orthorhombic copper germanium selenide [#44], (1 0 0) slab, thickness t = 4.0 Å; DFT-PBEsol; valence band maximum below the vacuum level: 4.78 eV
ordered Hf₀.₅Ti₀.₅O₂ [#13], (0 0 1) slab, thickness t = 7.6 Å; HSEsol; valence band maximum below the vacuum level: 7.11 eV
orthorhombic MgGeN2 [Pna21], (100) surface, 11.0 Å film; HSE06@PBE; valence band maximum below the vacuum level: 5.75 eV
KLuS2 [R-3m], (11-20) surface, 4.0 Å film; DFT-r2SCAN; valence band maximum below the vacuum level: 5.59 eV
m-gallium monotelluride, 2D slab, number of layers: 2; PBE+D3(BJ); valence band maximum below the vacuum level: 4.84 eV [measured: GaTe (C2/m): ionisation energy = 4.95 eV]
Ge₂SiN₄ [#11], (0 1 0) slab, thickness t = 6.1 Å; DFT-PBE; valence band maximum below the vacuum level: 6.15 eV
Ga₃Te₂Se, 2D slab; DFT-PBEsol; valence band maximum below the vacuum level: 5.13 eV
ordered GeS₀.₂₅Te₀.₅Se₀.₂₅, 2D slab; DFT-HSE06; valence band maximum below the vacuum level: 4.29 eV
K2NiF4-type rubidium tetrachlorocadmate, (1 0 0) slab, thickness t = 13.0 Å; DFT-PBEsol; valence band maximum below the vacuum level: 6.21 eV
anhydrite (CaSO4) [Cmcm], (100) surface, 3.5 Å film; DFT-PBEsol; valence band maximum below the vacuum level: 7.15 eV
thortveitite-type cadmium diarsenate [#12], (1 1 0) slab, thickness t = 5.6 Å; DFT-PBE; valence band maximum below the vacuum level: 7.41 eV
indium monoarsenide, film, in (110) orientation,, around 9 angstroms thick, outermost arsenic swapped out for nitrogen; DFT-PBE; valence band maximum below the vacuum level: 4.81 eV